HgCd2S3 in Cc, (010) facet, outermost layer HgCdS2, subsurface Cd2S2; r²SCAN+rVV10; perpendicular relaxation of the outermost sulfur atoms away from the slab's central plane 0.16 Å; perpendicular relaxation of the outermost mercury atoms away from the slab's central plane -0.48 Å; perpendicular relaxation of the outermost cadmium atoms away from the slab's central plane -0.51 Å
LaSiP3 in P21/c, small hole polaron; r²SCAN (remark: no self-trapped carrier was found); polaron binding energy 0.00 eV